Simulation summary

| Crystal | Space group | Case | Method | Result |
|---|---|---|---|---|
| LaLuO6Te | P2_12_12_1 | - | r2SCAN meta-GGA | average volume per atom 14.0 Å3/atom |
| C19Sc8Ti13 | P-3 | (12-32)-oriented surface | r2SCAN meta-GGA | work function Φ 4.27 eV |
| O4PbTh | C2/c | - | HSE06+D3 | calculated band-gap energy 3.15 eV |
| LiMg5Nb5O17(SO4) | P1 | no spin | r²SCANh | calculated band-gap energy 5.34 eV |
| Nb35ReN18 | Cm | (100) surface | r2SCAN meta-GGA | surface energy γ 3.09 J/m2 |
| Ga2Te3 | Imm2 | - | r2SCAN meta-GGA | shear modulus of elasticity 17 GPa; modulus of elasticity 42 GPa |
| Au2Mo3N2 | P-3m1 | (0001)-oriented surface | the study of adsorption in HSE06+D4 (starting from r²SCAN's structures) | ΔE_ads(CO) at the HSE06-D4 level -0.61 eV |
| CrO4P | Pnma | - | r2SCAN meta-GGA | shear modulus of elasticity 85 GPa; modulus of elasticity 210 GPa |
| BGaW | Cmcm | - | r2SCAN meta-GGA | formation enthalpy -0.14 eV atom⁻¹ |
| V2Mo2O11 | Pmn21 | (010) surface | r2SCAN meta-GGA | surface energy γ 0.20 J/m2 |
| Tb7BiO12 | Pa-3 | - | the study of doping limits (r²SCAN, against HSE06's band edges) | p-type pinning level E_pin − E_VBM 0.60 eV; n-type doping limit below the conduction band minimum 1.85 eV |
| Ge3TiZr4 | I4/mcm | (100)-oriented surface | r2SCAN meta-GGA | work function Φ 3.86 eV |
| KTa3W2Ru4As2 | P4/mmm | - | r²SCAN+rVV10 | average volume per atom 16.7 Å3/atom |
| Lu2AgO3(OH) | P21/m | - | r2SCAN meta-GGA | net magnetic moment μ 0.00 μB/atom |
| Bi3Zr | I4/mcm | - | r²SCAN+D4 | average volume per atom 28.9 Å3/atom |
| Mg3S2Se | Immm | (001)-oriented surface | r²SCAN+rVV10 | surface energy γ 0.59 J/m2 |